crystal  case  theory  shortest H-Al distance [Å]  expansion normal to the boundary, relative to the clean one [Å]
H-decorated Σ11 (113)[11̄0] STGB of FCC Al  interstitial, 7.56 solute atoms per nm²  DFT (r2SCAN)  1.78  0.21